Sc5C (R-3m), (11-20) surface, 9.8 Å film by HSE06 -> electronic DOS in a window of about ±0.2 eV centered on the Fermi energy 0.696 states/eV per atom